Calculations on C2 Ta1 Zr1 in I4_1/amd with r²SCAN yield a density of 10.27 g/cm³, an energy above the convex hull of competing phases of 31 meV/atom, an E_coh of 8.09 eV/atom and a N(EF) of 0.28 per eV per atom.

Calculations on the (001) surface of Ir6Pt2B8IBr2 in P-1 with r²SCAN yield an electron work function of 5.56 eV.

Calculations on Ca9CdO10 in Cmmm with r²SCAN yield a volume of 13.7 Å³ per atom.

Calculations on ordered Cd0.5Zn0.5In2Se2S2 in F-43m with r²SCAN yield a hydrogenic donor binding energy of 7.9 meV, a donor Bohr radius of 65.8 angstrom and a static relative permittivity εr screening a point charge of 13.8.

With r²SCAN, we obtain for Cs2 Ni1 O12 W3 in R32 a ΔHf of -2.11 eV/atom.

Calculations on N1 Sn1 Ta2 in P-3m1 with r²SCAN yield a modulus of rigidity of 41 GPa and a modulus of elasticity of 104 GPa.

With r²SCAN, we obtain for Al23 B48 Lu1 in R-3m a K0 of 192 GPa.

Calculations on a (010)-oriented surface of In2 Mg1 N4 Sn1 in Pmn2_1 with the study of adsorption in HSE06+D4 (starting from r²SCAN+rVV10's structures) yield an adsorption energy ΔE_O calculated with HSE06+D4 of 2.01 eV, an adsorption energy ΔE_S calculated with HSE06+D4 of -0.70 eV and a HSE06+D4 adsorption energy difference (O minus S) of 2.71 eV.

With r²SCAN, we obtain for K8Sr8PbSn7HCl38F in P1 a modulus of elasticity of 31 GPa.

Calculations on Al2 Co3 Si1 in P-3m1 with r²SCAN yield a theoretical band gap of 0.00 eV.

Calculations on K2 O12 Pb2 S3 in I2_13 with r²SCAN yield a magnetic moment per atom of 0.00 μ_B/atom.

With HSE, we obtain for Ca2 Hf1 O4 in P4_122 a theoretical minimum direct band gap of 5.94 eV.

Calculations on MnRhTe4 in P2/c with r²SCAN yield a density of 7.23 g/cm³, an energy above the convex hull of competing phases of 93 meV/atom, an E_coh of 3.31 eV/atom and a N(EF) of 0.56 per eV per atom.

Calculations on As1 O4 Sb1 in P2_1/m with r²SCAN yield a density of 4.72 g/cm³, an energy above the convex hull of competing phases of 21 meV/atom and an E_coh of 4.17 eV/atom.

Calculations on a (0001)-oriented surface of Hf4 N8 Sc3 in R-3m with r²SCAN (remark: on (0001), O next to Hf, H to Hf and N) yield a DFT-r2SCAN reaction barrier for H2O dissociation starting from the free molecule and clean surface of 0.04 eV, a dissociation barrier of adsorbed H2O (r2SCAN) of 0.46 eV and a H2O dissociation TS energy (r2SCAN) of 0.04 eV.

Calculations on C3 Lu2 Y2 in Cmmm with r²SCAN+rVV10 yield a K0 of 103 GPa.

With DD-r²SCANH with spin-orbit coupling, we obtain for wurtzite-derived Mg2SbN3 an offset of the lowest direct gap above the band gap computed with DD-r²SCANH of 0.00 eV.

Calculations on gallium chloride in P2_1/c with r²SCAN yield a conduction-band effective mass of 0.70 m0.

With r²SCAN+rVV10, we obtain for C6 Fe1 N6 Sn2 in P-3 a ΔHf of 0.21 eV/atom.

Calculations on N2 Te3 Y4 in Pnnm (elements: metals) with r²SCAN yield a minimum swap energy ΔE_swap over pairs of unlike atoms of 5.29 eV.

Calculations on Cu2 S7 Th3 in P1 with r²SCAN yield a K0 of 84 GPa.

With r²SCAN, we obtain for Hg5 Ir3 Te6 in Cmcm a density of 10.14 g/cm³, an energy above the convex hull of competing phases of 70 meV/atom, an E_coh of 2.82 eV/atom and a N(EF) of 0.32 per eV per atom.

With r²SCAN+rVV10, we obtain for a (101)-oriented surface of Al2 Ge1 Sb4 Zn1 in P-42m a surface energy γ of 0.75 J/m2.

With r²SCAN, we obtain for a (331)-oriented surface of Mn1 Ni4 Zr1 in F-43m a surface energy γ of 2.38 J/m2.

With HSE, we obtain for Al1 N1 O3 Pr2 in I4mm (remark: 4f levels left out) a theoretical minimum direct band gap of 1.98 eV.

Calculations on F1 K1 O1 Pb1 in F-43m with r²SCAN, over all directions yield a conduction-band effective mass of 1.00 m0.

Calculations on Cd1 Co1 Ge1 in P4/nmm with r²SCAN yield a ΔHf of 0.07 eV/atom.

With r²SCAN, we obtain for a (111)-oriented surface of Au3 In1 Pt4 in P4/mmm an electron work function of 5.05 eV.

With r²SCAN+rVV10, we obtain for Bi5 Pt2 in C2/c a modulus of rigidity of 22 GPa and a modulus of elasticity of 61 GPa.

With r²SCAN, we obtain for Ba3 N1 P1 in Pnma a ΔHf of -0.92 eV/atom.

Calculations on Sb2AsSe2 in C2/m with r²SCAN+D4 yield a volume of 26.8 Å³ per atom.

With r²SCAN+rVV10, we obtain for Gd1 O4 Rb2 Y1 in P2/m a maximum local magnetic moment of 6.86 Bohr magnetons, a spontaneous magnetization of 0.00 T and a magnetic energy difference ΔE = E_other − EFM (lowest-energy other order) of -2 meV per magnetic atom.